Simulation summary

Within harmonic transition-state theory on optB88-vdW//rev-vdW-DF2, the reaction Cu(dmap)2* → Cu(CH3N(CH3)CH2C(CH3)O)(dmap)* + H* on Al-terminated θ-CuAl2(001) (dmap: 1-dimethylamino-2-propoxide) (remark: the same calculation in rev-vdW-DF2 missed its lab check on barriers; a bond is so stretched that an adsorbate may be little more than its pieces; the barrier may be too low, as DFT didn't follow the whole path; the barrier may be far too high, as the path may not begin at the reactant's lowest pose) is found to have a log10 of the forward rate constant in s⁻¹ (200 °C) of 0.9, a log10 of the forward rate constant in s⁻¹ (300 °C) of 3.2 and a log10 of the forward rate constant in s⁻¹ (400 °C) of 4.9.
Within harmonic transition-state theory on RPBE//rev-vdW-DF2, CH₃CHCH₃(ads) → CH₃CCH₃(ads) + H(ads) on Al/Cu-terminated η2-CuAl(001) in the b < c < a axis setting is found to have a log10 of the forward rate constant in s⁻¹ (200 °C) of -2.2, a log10 of the forward rate constant in s⁻¹ (300 °C) of 0.5, a log10 of the forward rate constant in s⁻¹ (400 °C) of 2.5 and a log10 of the backward rate constant in s⁻¹ (300 °C, per site at unit coverages) of 6.5.
Within harmonic transition-state theory on RPBE//rev-vdW-DF2, dissociation of adsorbed SiH₃CH₃ into adsorbed SiH₂CH₃ and adsorbed H on Ni-terminated δ-Ni₂Si(100), axes ordered b < a < c, at a PF₃ precoverage of 2.9 nm⁻² (surface cell area 1.05 nm²) (remark: it may split as it lands; the layer rearranges into a higher form than its reference, and a lower one may exist) is found to have a log10 of the forward rate constant in s⁻¹ (200 °C) of 8.5, a log10 of the forward rate constant in s⁻¹ (300 °C) of 9.4 and a log10 of the forward rate constant in s⁻¹ (400 °C) of 10.0.
the dissociation of adsorbed CHCHCHCHCH into adsorbed CHCHCCHCH and H on the Co/Si-terminated CoSi₂(110) surface was studied in harmonic transition-state theory on rev-vdW-DF2 (remark: this method missed its lab check on barriers), where its log10 of the forward rate constant in s⁻¹ (200 °C) equals 8.3, its log10 of the forward rate constant in s⁻¹ (300 °C) equals 9.1, its log10 of the forward rate constant in s⁻¹ (400 °C) equals 9.7 and its log10 of the backward rate constant in s⁻¹ (300 °C, per site at unit coverages) equals 2.5.
Within harmonic transition-state theory on rev-vdW-DF2, the reaction Ru(C6H6)(chd)* → Ru(chd)* + C6H6* on Al-terminated RuAl(100) precovered with 22.3 Ru per nm² (1.61 nm² cell, chd: 1,3-cyclohexadiene) (remark: this method missed its lab check on clean surfaces' barriers; the surface itself rearranges; an adsorbate's ring lies on the surface, and has nearly left its metal; it may split as it lands; the saddle has no imaginary mode on a rigid slab; the program warned about an electronic state; the search may have missed a lower arrangement of the layer; an earlier saddle may be higher; may be too fast, as any rise to the separated fragments isn't counted) is found to have a log10 of the forward rate constant in s⁻¹ (200 °C) of 10.1, a log10 of the forward rate constant in s⁻¹ (300 °C) of 10.6 and a log10 of the forward rate constant in s⁻¹ (400 °C) of 10.9.
splitting of SiH(CH₃)₃* into SiH(CH₃)₂* and CH₃* on the (111) face of iridium with preadsorbed chlorine at 7.8 × 10¹⁴ cm⁻² (surface cell area 1.03 nm²) was studied in harmonic transition-state theory on r2SCAN+rVV10//rev-vdW-DF2 (remark: the same calculation in rev-vdW-DF2 missed its lab check on clean surfaces' barriers; the saddle has no imaginary mode on a rigid slab; the layer rearranges into a higher form than its reference, and a lower one may exist; the search may have missed a lower arrangement of the layer; the saddle is mainly another motion than the bond's breaking; may be too fast, as any rise to the separated fragments isn't counted), where its log10 of the forward rate constant in s⁻¹ (200 °C) equals -19.1, its log10 of the forward rate constant in s⁻¹ (300 °C) equals -14.0, its log10 of the forward rate constant in s⁻¹ (400 °C) equals -10.4 and its log10 of the reaction probability per collision from the gas (300 °C, if the layer doesn't block it) equals -26.6.
SiH₃N(CH₃)₂(ads) → SiH₂N(CH₃)₂(ads) + H(ads) on TiSi₂(111) (C54 phase, Si termination, Cl precoverage 10.3 nm⁻²) (surface cell area 1.36 nm²) was studied in harmonic transition-state theory on RPBE//rev-vdW-DF2 (remark: the surface itself rearranges; the layer rearranges into a lower form than its reference; it may split as it lands; the layer has a lower arrangement that the search missed; counts from the reactant's rearranged layer; the top may be too high, as its layer is in a higher form than the reactant's; may include a further rebuilding of the surface; may be too fast, as any rise to the separated fragments isn't counted; the reactant is unbound in this method, so this means little), where its log10 of the forward rate constant in s⁻¹ (200 °C) equals -10.3, its log10 of the forward rate constant in s⁻¹ (300 °C) equals -6.3 and its log10 of the forward rate constant in s⁻¹ (400 °C) equals -3.4.
Within harmonic transition-state theory on optB88-vdW//rev-vdW-DF2, the reaction Mo(PF₃)₅* → Mo(PF₃)₄* + PF₃* on Mo/Si-terminated tetragonal MoSi₂(110) (remark: the same calculation in rev-vdW-DF2 missed its lab check on barriers; only an estimate, as no saddle converged) is found to have a log10 of the forward rate constant in s⁻¹ (200 °C) of 11.0, a log10 of the forward rate constant in s⁻¹ (300 °C) of 11.2, a log10 of the forward rate constant in s⁻¹ (400 °C) of 11.4 and a log10 of the backward rate constant in s⁻¹ (300 °C, per site at unit coverages) of -6.5.
I loss from SiH₂I₂* to give SiH₂I* and I* on the Si-terminated (10-12) facet of TaSi₂ already carrying 11.8 Si adatoms per nm² (surface cell area 1.53 nm²) was studied in harmonic transition-state theory on r2SCAN+rVV10//rev-vdW-DF2 (remark: the same calculation in rev-vdW-DF2 missed its lab check on clean surfaces' barriers), where its log10 of the forward rate constant in s⁻¹ (200 °C) equals 8.4, its log10 of the forward rate constant in s⁻¹ (300 °C) equals 9.1, its log10 of the forward rate constant in s⁻¹ (400 °C) equals 9.6, its log10 of the backward rate constant in s⁻¹ (300 °C, per site at unit coverages) equals -3.4 and its log10 of the reaction probability per collision from the gas (300 °C) equals -2.2.
Within harmonic transition-state theory on optB88-vdW//rev-vdW-DF2, the reaction Rh(acac)(cod)* + O* → Rh(CH3C(O)CHC(CH2)O)(cod)* + OH* on Rh(100) (acac: acetylacetonate, cod: 1,5-cyclooctadiene) (remark: the same calculation in rev-vdW-DF2 missed its lab check on barriers) is found to have a log10 of the forward rate constant in s⁻¹ (200 °C, per site at unit coverages) of 2.9, a log10 of the forward rate constant in s⁻¹ (300 °C, per site at unit coverages) of 4.6 and a log10 of the forward rate constant in s⁻¹ (400 °C, per site at unit coverages) of 5.8.
the elementary step WCl₅(ads) + H(ads) → WCl₄(ads) + HCl(ads) on tetragonal WSi₂(112) (Si termination) precovered with 7.2 H nm⁻² (surface cell area 1.24 nm²) was studied in harmonic transition-state theory on optB88-vdW//rev-vdW-DF2 (remark: the same calculation in rev-vdW-DF2 missed its lab check on clean surfaces' barriers; the layer rearranges into a higher form than its reference, and a lower one may exist; the barrier may be too low, as DFT didn't follow the whole path; DFT didn't follow the whole path; may be too fast, as any rise to the separated fragments isn't counted), where its log10 of the forward rate constant in s⁻¹ (200 °C, per site at unit coverages) equals -1.0, its log10 of the forward rate constant in s⁻¹ (300 °C, per site at unit coverages) equals 1.5 and its log10 of the forward rate constant in s⁻¹ (400 °C, per site at unit coverages) equals 3.2.
Within harmonic transition-state theory on optB88-vdW//rev-vdW-DF2, the dissociation of Ni(CH₃C(O)CHC(CH₂)O)* into Ni* and CH₃C(O)CHC(CH₂)O* on Al-terminated Ni₂Al₃(10-11) (remark: the same calculation in rev-vdW-DF2 missed its lab check on barriers; the saddle is mainly another motion than the bond's breaking) is found to have a log10 of the forward rate constant in s⁻¹ (200 °C) of 5.0, a log10 of the forward rate constant in s⁻¹ (300 °C) of 6.6, a log10 of the forward rate constant in s⁻¹ (400 °C) of 7.8 and a log10 of the backward rate constant in s⁻¹ (300 °C, per site at unit coverages) of 0.5.
Within harmonic transition-state theory on RPBE//rev-vdW-DF2, SiH₃OCH₃* dissociation to CH₃O* and SiH₃* on the Si termination of ZrSi₂(021) (c < a < b setting) (remark: the reactant is unbound in this method, so this means little) is found to have a log10 of the forward rate constant in s⁻¹ (200 °C) of 11.5, a log10 of the forward rate constant in s⁻¹ (300 °C) of 11.8 and a log10 of the forward rate constant in s⁻¹ (400 °C) of 12.1.
Within harmonic transition-state theory on RPBE//rev-vdW-DF2, the HI* + O* → OH* + I* step on the Si/Ti-terminated (0001) facet of Ti₅Si₃ (remark: the program warned about an electronic state; an adsorbed atom has sunk below the surface; the barrier may be far too high, as the path may not begin at the reactant's lowest pose) is found to have a log10 of the forward rate constant in s⁻¹ (200 °C, per site at unit coverages) of 10.0, a log10 of the forward rate constant in s⁻¹ (300 °C, per site at unit coverages) of 10.6 and a log10 of the forward rate constant in s⁻¹ (400 °C, per site at unit coverages) of 10.9.
the reaction Mo((CH3)3CN)2(N(CH3)2)2* → Mo((CH3)3CN)(N(CH3)2)2* + (CH3)3CN* on Mo(321) precovered with 3.0 N(CH3)2 per nm² (1.67 nm² cell) was studied in harmonic transition-state theory on rev-vdW-DF2 (remark: this method missed its lab check on clean surfaces' barriers; the program warned about an electronic state; an adsorbed state may be short-lived; the saddle has no imaginary mode on a rigid slab; may be too fast, as any rise to the separated fragments isn't counted), where its log10 of the forward rate constant in s⁻¹ (200 °C) equals -8.4, its log10 of the forward rate constant in s⁻¹ (300 °C) equals -6.1 and its log10 of the forward rate constant in s⁻¹ (400 °C) equals -4.5.
Within harmonic transition-state theory on rev-vdW-DF2, the reaction MoO2Cl2* + Si* → MoO2Cl* + SiCl* on Si-terminated Mo3Si(110) precovered with 11.8 O per nm² (surface cell area 1.35 nm²) (remark: this method missed its lab check on clean surfaces' barriers; the surface itself rearranges; the layer rearranges into a higher form than its reference, and a lower one may exist; it may split as it lands; the layer has a lower arrangement that the search missed; the barrier may be too high, as the path starts above the reactants' lowest state) is found to have a log10 of the forward rate constant in s⁻¹ (200 °C, per site at unit coverages) of -24.7, a log10 of the forward rate constant in s⁻¹ (300 °C, per site at unit coverages) of -18.1 and a log10 of the forward rate constant in s⁻¹ (400 °C, per site at unit coverages) of -13.4.